LDA run on ordered NiTe0.5Se1.5 (space group Pm) (remark: doubtful: it includes the strain energy of another functional's geometry) finished: ΔE relative to the R-3m configuration = -55.06 meV atom⁻¹